First-principles data

Formula, Space group, System, Theory, Result
intermetallic YPt2Zn, P4/mmm, -, DFT-PBEsol, lattice parameter a 3.433 angstrom; cell length c 5.881 angstrom
TaNb2CN2, P-6m2, "W substituting for Nb (next to 3 C and 3 N), 1 in 16", DFT-r2SCAN, lattice parameter a 2.999 angstrom; cell length c 16.58 angstrom; average distance from the impurity site to the 6 nearest atoms 2.184 angstrom; change in average atomic volume -0.369 %